We ran DFT (PBEsol) on Pt8Ir3Co (C2/m) and found that its excess enthalpy over a mechanical mixture of Immm IrPt2 and Immm CoPt2 is -8.126 meV/atom, its Poisson's ratio (Voigt–Reuss–Hill average) is 0.327, its vL (polycrystal) is 4.691 km/s, its shear sound speed (polycrystalline) is 2.381 km/s and its Debye temperature from elastic constants is 326.0 K.